Calculated properties

formula	space group	method	result
europium(II) bromide (EuBr2)	P4/n	r2SCAN+rVV10	rms displacement at 298 K (Eu, c) 0.126 Å; rms displacement at 298 K (Eu, perpendicular to c) 0.123 Å; rms displacement at 298 K (Br, c) 0.134 Å; rms displacement at 298 K (Br, perpendicular to c) 0.128 Å
NiZrF6	R-3	r2SCAN+U	rms displacement at 298 K (Ni, c) 0.081 Å; rms displacement at 298 K (Ni, perpendicular to c) 0.087 Å; rms displacement at 298 K (Zr, c) 0.078 Å; rms displacement at 298 K (Zr, perpendicular to c) 0.084 Å; rms displacement at 298 K (F, c) 0.127 Å; rms displacement at 298 K (F, perpendicular to c) 0.125 Å